Computed values

## P63/mmc Ti(0001) on 4H SiC(0001)B, fit 4
r2SCAN+rVV10 results
minimum interfacial distance: 2.24 angstrom
potential step due to the interface dipole: -1.14 eV

## face-centered cubic Al(111)/rhombohedral ZnPdF6(01-12) interface
r2SCAN+rVV10 results
minimum interfacial distance: 1.66 angstrom
potential step due to the interface dipole: -3.91 eV

## B2 NdCd(110)/cubic CdF2(110) interface
r2SCAN+rVV10 results
minimum interfacial distance: 2.32 angstrom
potential step due to the interface dipole: -0.343 eV

## face-centered cubic Au(100)/cubic ScN(100) interface
r2SCAN+rVV10 results
minimum interfacial distance: 2.33 angstrom
potential step due to the interface dipole: 1.60 eV

## P42/mnm RuO2(100) on R-3c LaAlO3(10-14)
r2SCAN+rVV10 results
minimum interfacial distance: 1.92 angstrom
potential step due to the interface dipole: 0.736 eV

## Fm-3m Pt(110) on Cmm2 V2MoO8(010)
r2SCAN+rVV10 results
minimum interfacial distance: 2.03 angstrom
potential step due to the interface dipole: -0.665 eV

## δ-TaNi3(010)/cubic BAs(110) interface
r2SCAN+rVV10 results
minimum interfacial distance: 1.91 angstrom
potential step due to the interface dipole: -0.372 eV

## cubic TiN(100)/4H SiC(10-10) interface
r2SCAN+rVV10 results
minimum interfacial distance: 1.80 angstrom
potential step due to the interface dipole: -2.09 eV

## hexagonal LaGa2(0001)/cubic BaF2(111) interface
r2SCAN+rVV10 results
minimum interfacial distance: 2.48 angstrom
potential step due to the interface dipole: 2.25 eV

## Fd-3m C(111) on Pm-3m Mg3NF3(100)
r2SCAN+rVV10 results
minimum interfacial distance: 1.59 angstrom

## I4/mmm In(110) on F-43m BP(110)
r2SCAN+rVV10 results
minimum interfacial distance: 2.37 angstrom
potential step due to the interface dipole: -1.38 eV

## orthorhombic Mo2C(010)/tetragonal ZnF2(100) interface
r2SCAN+rVV10 results
minimum interfacial distance: 1.99 angstrom
potential step due to the interface dipole: -1.51 eV

## tetragonal Hf3Te2(001)/rhombohedral Al2O3(11-23) interface
r2SCAN+rVV10 results
minimum interfacial distance: 2.76 angstrom
potential step due to the interface dipole: -0.960 eV

## hexagonal C(0001)/rhombohedral InF3(01-12) interface, fit 2
r2SCAN+rVV10 results
minimum interfacial distance: 2.79 angstrom
potential step due to the interface dipole: -0.583 eV

## rhombohedral SrSn2As2(0001)/ReO3-type ScF3(110) interface
r2SCAN+rVV10 results
minimum interfacial distance: 2.84 angstrom
potential step due to the interface dipole: -1.23 eV

## H-phase Ti2AlN(0001)/tetragonal AuI(001) interface
r2SCAN+rVV10 results
minimum interfacial distance: 3.38 angstrom
potential step due to the interface dipole: 0.135 eV

## tetragonal SrWO4(001)/orthorhombic SrBi2Ta2O9(100) interface
r2SCAN+rVV10 results
minimum interfacial distance: 2.37 angstrom

## orthorhombic Pd3Te2(010)/cubic ZnS(100) interface, fit 2
r2SCAN+rVV10 results
minimum interfacial distance: 2.46 angstrom
potential step due to the interface dipole: 0.0234 eV

## hexagonal Tm(10-11)/trigonal Li2ZrF6(10-10) interface
r2SCAN+rVV10 results
minimum interfacial distance: 2.19 angstrom
potential step due to the interface dipole: 1.04 eV

## tetragonal TaP(001)/cubic In2O3(100) interface, fit 2
r2SCAN+rVV10 results
minimum interfacial distance: 1.78 angstrom

## pyrite-type PdAs2(100)/cubic BaSnO3(100) interface
r2SCAN+rVV10 results
minimum interfacial distance: 1.84 angstrom
potential step due to the interface dipole: 1.09 eV

## Pm-3m HoRh(110) on Fm-3m CdF2(111)
r2SCAN+rVV10 results
minimum interfacial distance: 2.20 angstrom
potential step due to the interface dipole: -0.548 eV

## hexagonal Hf(0001)/cubic CeO2(111) interface
r2SCAN+rVV10 results
minimum interfacial distance: 2.01 angstrom
potential step due to the interface dipole: 0.0140 eV

## Fm-3m Co2FeSi(110) on Fm-3m HgF2(110)
r2SCAN+rVV10 results
minimum interfacial distance: 1.70 angstrom
potential step due to the interface dipole: -0.535 eV